DFT results

| Crystal | Method | Remark | Result |
|---|---|---|---|
| Pmc21 InGaN2(100) [wurtzite (11-20)] on P-4m2 AlInAs2(112) [zincblende (110)] | r2SCAN+rVV10 | - | work of separation 1.42 J/m²; shortest distance across 1.86 Å; interface dipole -0.43 eV |
| trigonal CdAs₂O₆(101̄0) grown on cubic ZrO₂(110) | r2SCAN+rVV10 | - | work of separation 1.43 J/m²; shortest distance across 1.69 Å; interface dipole 2.86 eV |
| orthorhombic Pd₂B(010) grown on hexagonal Ti₂AlN(0001) | r2SCAN+rVV10 | - | work of separation 4.19 J/m²; shortest distance across 2.36 Å; contact potential -0.21 eV |
| Rh(111) coating on NiSi₂(110) (fluorite type) | r2SCAN+rVV10 | this method failed its lab check | work of separation 4.54 J/m²; work of adhesion (at most twice the metal's surface energy) 4.54 J/m²; contact angle 46 degrees |